First-principles data

* ScAgZnAl in F-43m, (110) surface, 4.5 Å film: DFT-LDA WF 4.36 eV
* BaIr in P6_3/mmc: r2SCAN meta-GGA density of states within about 0.2 eV of the Fermi energy 0.459 states/eV per atom, Fermi velocity averaged over the Fermi surface 6.525 10⁵ m/s
* Rh3Ge2 in P-3m1, Al-for-Ge substitution (AlGe), 1/12 substitution: r2SCAN meta-GGA (remark: doubtful) density of states within about 0.4 eV of the Fermi energy 0.320 states/eV per atom
* Ti2Mo2Ru in I4/mmm, Mg-for-Ti substitution (MgTi), 1/10 substitution: r2SCAN meta-GGA density of states within about 0.4 eV of the Fermi energy 0.626 states/eV per atom
* CdAt2, free-standing 2D crystal: r2SCAN meta-GGA valence band maximum below the vacuum level 6.09 eV
* Zr4CoGa in P4/mcc, (1 0 1) facet, t_film = 4.1 Å: vdW-DF3-opt1 density of states within about 0.2 eV of the Fermi energy 1.308 states/eV per atom
* Hf3IrAl3Si2 in P-62m, (10-10) facet, t_film = 5.7 Å: r2SCAN meta-GGA density of states within about 0.2 eV of the Fermi energy 0.378 states/eV per atom
* Al2PBi in I-42d, O-for-P substitution (OP), 1/8 substitution: r2SCAN meta-GGA substitutional energy -0.85 eV
* La2Cu3Al in P63/mmc, (10-10) surface, 4.8 Å film: r2SCAN+SOC WF 2.40 eV
* vacancy-ordered double perovskite rubidium hexachloroplatinate, Sr-for-Rb substitution (SrRb), 1/8 substitution: GGA-PBEsol (remark: doubtful) substitutional energy -1.71 eV
* YCoSn in Pnma, (1 0 0) facet, t_film = 3.6 Å: HSE06 hybrid DFT computed energy gap 0.42 eV
* SrMgAu2Ga2 in P-3m1, (10-10) facet, t_film = 15.4 Å: r2SCAN+SOC WF 4.35 eV
* CuAg3In4Te8 in Cm: SevenNet-0 (machine-learned potential) compression modulus 34 GPa
* Ga6As5Sb in Pmm2, Sn-for-As substitution (SnAs) (site 2 of 3), 1/20 substitution: GGA-PBEsol (remark: doubtful) substitutional energy 1.26 eV
* ZrPt3Se5Te3 in P3m1, I-for-Se substitution (ISe) (site 5 of 5), 1/15 substitution: DFT-LDA (remark: doubtful: it includes the strain energy of another functional's geometry) substitutional energy -0.10 eV
* Mg3Y3ZnSi2 in P-62m: GGA-PBEsol lattice constant a 7.110 Å, cell parameter along the c axis 4.311 Å, D_calc 4.057 g/cm^3, average distance from each atom to its closest neighbor 2.827 Å, mean interatomic distance between yttrium and its 15 nearest neighbouring atoms 3.320 Å
* TaMo2S6 in Cm, sheet, 2 layers: GGA-PBEsol density of states within about 0.2 eV of the Fermi energy 0.324 states/eV per atom
* La2AgCu3As4 in C222: r2SCAN meta-GGA density of states within about 0.4 eV of the Fermi energy 0.187 states/eV per atom
* Y3ScRu6Ni2 in R3m: MACE-MPA-0 (machine-learned potential) Voigt–Reuss–Hill shear modulus 46.01 GPa, Young's modulus (Voigt–Reuss–Hill average) 125.1 GPa, maximum zone-centre phonon frequency ω_max of the modelled cell 257.4 cm^-1, enthalpy of mixing ΔH_mix from the R-3m end members Sc2Ru3Ni and Y2Ru3Ni 4.798 meV/atom, Voigt-Reuss-Hill Poisson ratio ν_VRH 0.360, longitudinal wave velocity of the polycrystalline aggregate 5.008 km/s
* Y3IrPd2Al3 in P-62m, (10-10) facet, t_film = 6.0 Å: r2SCAN+SOC (remark: doubtful: it includes the strain energy of another functional's geometry) γ_surf 1.35 J/m^2
* Co3PtNi3 in P63/m, (0001) surface, 10.2 Å film: r2SCAN+rVV10 computed energy gap 0.00 eV
* wurtzite-stannite copper zinc germanium sulfide, Br-for-S substitution (BrS) (site 2 of 3), 1/16 substitution: PET-OMat-S (machine-learned potential) substitutional energy 0.87 eV
* SrCa5V4O14 in Amm2: r2SCAN meta-GGA D_calc 4.305 g/cm^3, average distance from each atom to its closest neighbor 2.027 Å, lattice constant a 5.308 Å, b-axis lattice constant 5.308 Å, cell parameter along the c axis 19.60 Å, mean interatomic distance between strontium and its 9 nearest neighbouring atoms 2.601 Å
* VCu3O6 in Cmc2_1, (1 1 0) facet, t_film = 13.2 Å: GGA-PBEsol computed energy gap 0.00 eV
* CuBiO2 in C2/m: AM05 electron effective mass 0.41 m_e
* UCuPO in P4/nmm, (100) surface, 5.6 Å film: LDA+U density of states within about 0.2 eV of the Fermi energy 0.186 states/eV per atom, spin polarisation in the vicinity of the Fermi level -10.78 %, largest local magnetic moment (spin contribution) 1.747 μ_B
* Hg2SnGeAs4 in I-4, Al-for-Hg substitution (AlHg) (site 1 of 2), 1/8 substitution: GGA-PBEsol lattice constant a 6.018 Å, cell parameter along the c axis 11.70 Å, ⟨d⟩ from the doped site to its 4 NNs 2.506 Å, relative variation of the volume per atom -0.514 %
* Sc3P2 in Pnma, Sb-for-P substitution (SbP) (7-fold site), 1/16 substitution: r2SCAN+D3(BJ)-ATM+SOC (remark: doubtful: it includes the strain energy of another functional's geometry) substitutional energy 1.81 eV
* VSnO2 in R-3m: TM density of states within about 0.4 eV of the Fermi energy 0.511 states/eV per atom, spin polarisation in the vicinity of the Fermi level 74.44 %, largest local magnetic moment (spin contribution) 1.766 μ_B
* MgPd6Ga8 in R-3, (0001) facet, t_film = 10.3 Å: SevenNet-l3i5 (machine-learned potential) γ_surf 0.85 J/m^2
* Ba2YS3, (10-10) film, about 14 Å thick (on the ordered crystal's own axes), with Pb for the outermost Ba: r2SCAN meta-GGA WF 3.74 eV
* ordered Ga2Se1.5Te1.5 in Cm: PET-OMAD-S (machine-learned potential) V/N 27.6 Å^3/atom